Simulation summary

crystal; case; theory; remark; C_Q (e²qQ/h) of ¹¹⁵In [MHz]; asymmetry parameter η of the electric field gradient tensor
am-InGaZnO4; "In atom (with a share of the trapped electrons; neighbours O at 2.09, 2.12 and 2.19 Å; nearest metal Zn at 2.65 Å; 1.49 Å from the defect) at an O vacancy (charge 0; the missing O was bonded to 1 In and 3 Zn; nearest metals In at 1.5 Å, Zn at 2.0 Å, Zn at 2.1 Å, Zn at 2.2 Å and Ga at 3.9 Å)"; LAK on r2SCAN geometries; "such values missed their lab check, which had only other elements; a learned potential made the glass"; -232; 0.66